Calculations on an O atom (bonded to 1 In and 3 Zn at 2.05 to 2.09 Å) in amorphous InGaZnO4 of low density (5.24 g/cm³) (defect-free, quenched sample 4) with LAK on r²SCAN geometries (remark: such values missed their lab check; a learned potential made the glass; the sign means little, as η is near 1) yield a ¹⁷O quadrupole coupling constant (C_Q) of -2.67 MHz.